formula  symmetry  case  method  calculated electronic band gap [eV]
boron nitride  -  2D slab  HSE06@PBE  5.64
trigonal In2Ga6Se5S3  P3m1, #156  -  DFT-LDA  0.57
rhombohedral Li2NbSbO6  R3, #146  ordered, space group R3, 100% unlike pairs  HSE06@PBE  4.85
hexagonal AlBN2  P-6m2, #187  1.5 GPa  HSE06 hybrid DFT  3.44